## H-terminated Ge(100)-(2×1) with one H per dimer atom, reaction Ge-H* + SiH3(NiPr2) → Ge-NiPr2* + SiH4 (ligand's swap with surface hydrogen), periodic surface cell, 1.28 nm²
RPBE//r2SCAN+rVV10 results
remark: not checked against measurements
activation barrier (from the adsorbed state): 2.38 eV
transition-state energy (relative to the separated reactants): 2.82 eV
reverse barrier (from the adsorbed products): 1.40 eV
overall barrier (largest rise from any state to a later one, desorption included): 2.82 eV

## hydroxylated (101) surface of α-cristobalite SiO2, 4.9 OH nm⁻², all single silanols, reaction O-H* + BCl3 → O-BCl2* + HCl (first ligand exchange), periodic surface cell, 1.63 nm²
RPBE//r2SCAN+rVV10 results
remark: r2SCAN+rVV10 missed its lab check on barriers; a lower path may exist; other bonds change too
activation barrier (from the adsorbed state): 0.55 eV
overall barrier (largest rise from any state to a later one, desorption included): 0.71 eV

## Si(100)-2×1 slab with one OH on every dimer atom on one side of the row and one H on every dimer atom on the other, reaction O-H* + Ta(NMe2)5 → O-Ta(NMe2)4* + HNMe2 (first ligand exchange), slab area 1.18 nm² per cell
HSE06-D3(BJ)//r2SCAN+rVV10 results
remark: r2SCAN+rVV10 missed its lab check on barriers
activation barrier (from the adsorbed state): 0.05 eV
transition-state energy (relative to the separated reactants): -0.87 eV
reverse barrier (from the adsorbed products): 1.46 eV
overall barrier (largest rise from any state to a later one, desorption included): 0.85 eV